1. La2O8RhRu in P-1, #2: r²SCAN mean Bader atomic volume of lanthanum 18.6 Å³, mean Bader atomic volume of rhodium 10.2 Å³, mean Bader atomic volume of ruthenium 10.0 Å³, mean Bader atomic volume of oxygen 14.0 Å³
2. CSbSnY4 in Cmcm, #63: r²SCAN mean Bader atomic volume of yttrium 17.2 Å³, mean Bader atomic volume of tin 47.8 Å³, mean Bader atomic volume of carbon 18.2 Å³, mean Bader atomic volume of antimony 46.5 Å³
3. AgCo2Te4 in Fd-3m: r²SCAN mean Bader atomic volume of silver 24.1 Å³, mean Bader atomic volume of cobalt 12.4 Å³, mean Bader atomic volume of tellurium 28.9 Å³
4. CdNaSbTe3 in P2_1/m, #11: r2SCAN+rVV10 mean Bader atomic volume of sodium 11.2 Å³, mean Bader atomic volume of cadmium 22.0 Å³, mean Bader atomic volume of antimony 25.5 Å³, mean Bader atomic volume of tellurium 45.2 Å³
5. C8H8CuN10O4 in P21/c: r2SCAN+rVV10 mean Bader atomic volume of copper 10.0 Å³, mean Bader atomic volume of carbon 8.8 Å³, mean Bader atomic volume of oxygen 15.7 Å³, mean Bader atomic volume of nitrogen 13.0 Å³, mean Bader atomic volume of hydrogen 4.8 Å³
6. Nd3TaO7 in Cmcm: r²SCAN mean Bader atomic volume of neodymium 16.5 Å³, mean Bader atomic volume of tantalum 8.9 Å³, mean Bader atomic volume of oxygen 14.2 Å³
7. Ba3NaS6U in R-3c, #167: r2SCAN+rVV10 mean Bader atomic volume of sodium 9.9 Å³, mean Bader atomic volume of barium 27.0 Å³, mean Bader atomic volume of uranium 17.7 Å³, mean Bader atomic volume of sulfur 32.9 Å³
8. Mg2RhIn in I-4m2: r²SCAN mean Bader atomic volume of magnesium 6.1 Å³, mean Bader atomic volume of rhodium 30.7 Å³, mean Bader atomic volume of indium 27.2 Å³
9. Pt4Sb3Sn in Pmm2, #25: r²SCAN mean Bader atomic volume of platinum 21.3 Å³, mean Bader atomic volume of tin 18.5 Å³, mean Bader atomic volume of antimony 20.6 Å³
10. C4Gd4Ni13 in Cmmm, #65: r²SCAN mean Bader atomic volume of gadolinium 15.9 Å³, mean Bader atomic volume of nickel 12.9 Å³, mean Bader atomic volume of carbon 9.4 Å³
11. CaEuIn4Rh2 in Amm2, #38: r²SCAN mean Bader atomic volume of calcium 14.4 Å³, mean Bader atomic volume of europium 20.3 Å³, mean Bader atomic volume of rhodium 24.0 Å³, mean Bader atomic volume of indium 24.4 Å³
12. In2PdSc in Cmcm, #63: r²SCAN mean Bader atomic volume of scandium 13.2 Å³, mean Bader atomic volume of palladium 23.1 Å³, mean Bader atomic volume of indium 22.9 Å³
13. Cl6NaO2W2 in Imm2, #44: r2SCAN+U+rVV10 mean Bader atomic volume of sodium 10.0 Å³, mean Bader atomic volume of tungsten 11.7 Å³, mean Bader atomic volume of oxygen 13.7 Å³, mean Bader atomic volume of chlorine 28.6 Å³
14. CeCs2F12Pd3 in R-3m, #166: r²SCAN mean Bader atomic volume of cesium 36.8 Å³, mean Bader atomic volume of cerium 15.5 Å³, mean Bader atomic volume of palladium 18.4 Å³, mean Bader atomic volume of fluorine 15.7 Å³
15. VCrInC in P-3m1: r²SCAN mean Bader atomic volume of vanadium 10.2 Å³, mean Bader atomic volume of chromium 10.4 Å³, mean Bader atomic volume of indium 22.2 Å³, mean Bader atomic volume of carbon 11.2 Å³
16. Sb4Y3Zr in Cmmm, #65: r2SCAN+rVV10 mean Bader atomic volume of yttrium 16.6 Å³, mean Bader atomic volume of zirconium 16.9 Å³, mean Bader atomic volume of antimony 39.5 Å³
17. AuLaS2 in Pbcm, #57: r²SCAN mean Bader atomic volume of lanthanum 20.7 Å³, mean Bader atomic volume of gold 22.4 Å³, mean Bader atomic volume of sulfur 24.5 Å³
18. Ba3CaSn3 in Cmcm, #63: r²SCAN mean Bader atomic volume of barium 33.1 Å³, mean Bader atomic volume of calcium 20.2 Å³, mean Bader atomic volume of tin 52.3 Å³
19. S4Sr2V in Pnma, #62: r²SCAN mean Bader atomic volume of strontium 19.6 Å³, mean Bader atomic volume of vanadium 10.0 Å³, mean Bader atomic volume of sulfur 30.9 Å³
20. Co3Pt in I4/mmm: r²SCAN mean Bader atomic volume of cobalt 10.4 Å³, mean Bader atomic volume of platinum 17.3 Å³
21. Bi3Ni in P2_1/m, #11: r2SCAN+rVV10 mean Bader atomic volume of nickel 14.6 Å³, mean Bader atomic volume of bismuth 30.0 Å³
22. FrSe2Y in R-3m, #166: r2SCAN+rVV10 mean Bader atomic volume of francium 40.0 Å³, mean Bader atomic volume of yttrium 15.5 Å³, mean Bader atomic volume of selenium 37.8 Å³
23. K2YbCdAs2 in P-4m2: r2SCAN+rVV10 mean Bader atomic volume of potassium 23.9 Å³, mean Bader atomic volume of ytterbium 17.9 Å³, mean Bader atomic volume of cadmium 23.9 Å³, mean Bader atomic volume of arsenic 41.6 Å³
24. HfIn4Sc3 in Pmma, #51: r²SCAN mean Bader atomic volume of scandium 13.7 Å³, mean Bader atomic volume of hafnium 20.9 Å³, mean Bader atomic volume of indium 28.7 Å³
25. Ag4CuF6 in P4/mnc: r2SCAN+U mean Bader atomic volume of silver 17.4 Å³, mean Bader atomic volume of copper 8.1 Å³, mean Bader atomic volume of fluorine 12.2 Å³
26. AgCaPtSr in Amm2, #38: r²SCAN mean Bader atomic volume of strontium 20.3 Å³, mean Bader atomic volume of calcium 15.5 Å³, mean Bader atomic volume of platinum 37.5 Å³, mean Bader atomic volume of silver 32.6 Å³
27. B10La2Ni in Pbam, #55: r²SCAN mean Bader atomic volume of lanthanum 18.6 Å³, mean Bader atomic volume of nickel 11.3 Å³, mean Bader atomic volume of boron 8.7 Å³
28. Ac2MnN4 in P2_1/m, #11: r²SCAN mean Bader atomic volume of manganese 7.6 Å³, mean Bader atomic volume of actinium 22.6 Å³, mean Bader atomic volume of nitrogen 16.1 Å³
29. Sc4Ni2AlGe4 in C2/m: r²SCAN mean Bader atomic volume of scandium 11.4 Å³, mean Bader atomic volume of nickel 14.5 Å³, mean Bader atomic volume of aluminum 16.8 Å³, mean Bader atomic volume of germanium 23.1 Å³
30. Ba6Cu2Ir in Pnnm, #58: r²SCAN mean Bader atomic volume of barium 45.7 Å³, mean Bader atomic volume of iridium 45.5 Å³, mean Bader atomic volume of copper 46.4 Å³
31. AgInSr4 in P2_1/m, #11: r²SCAN mean Bader atomic volume of strontium 26.8 Å³, mean Bader atomic volume of silver 54.4 Å³, mean Bader atomic volume of indium 70.2 Å³
32. K2ThTeO6 in Fm-3m: r²SCAN mean Bader atomic volume of potassium 17.7 Å³, mean Bader atomic volume of thorium 17.6 Å³, mean Bader atomic volume of tellurium 8.4 Å³, mean Bader atomic volume of oxygen 14.8 Å³